Simulation summary

trigonal SnEuSbO6 in P312, for T = 300 K by DFT-r2SCAN -> lattice thermal conductivity (k_L) 9.0 W/(m·K), monoisotopic lattice thermal conductivity 9.1 W/(m·K), κ_lat (grain size 100 nm) 6.1 W/(m·K), lattice contribution to the thermal diffusivity 3.9 mm²/s, C_V per unit volume 2.33 MJ/(m³ K), anharmonic phonon linewidth as a percentage of phonon frequency (weighted by heat capacity) 1.0
monoclinic Nb6C5, for T = 600 K by DFT-r2SCAN -> 50% thermal conductivity accumulation frequency 139 cm^-1, 90% thermal conductivity accumulation frequency 219 cm^-1